Simulation summary

Crystal	Case	Theory	Bader net atomic charge of the reacting Ru at the saddle point [e]
Ru(0001), with a quarter layer of O in hcp hollows (2×2)	reaction H2 → H* + H* (on the surface's metal atoms), 1.01 nm² cell	r2SCAN+rVV10	0.04